zinc-blende GaAs (F-43m), As on Ga's site next to a vacancy of Ga, charge -2, spin 1/2, about Cs symmetry, nucleus: As with 3 Ga at 2.46 Å and 1 As at 2.58 Å, with the most spin | DD-PBE0 on HSE06 geometries | quadrupole coupling eQVzz/h of ⁷⁵As 83.4 MHz | net spin on the atom (in its Voronoi cell) 0.164 electrons